phosphorus occupying an indium lattice site near the interface of Al2O3 on In-terminated InP(001) (0.9 Å into the InP from interface 1, the upper cation-terminated (001) face of InP against Al2O3, at a site bonded to 2 O + 2 P) was studied in TASK (remark: one site in one model; includes a wider rearrangement of the stack; the same calculation in HSE06 missed its lab check), where its E(+2/0) − E_V, with E_V of InP equals 0.99 eV.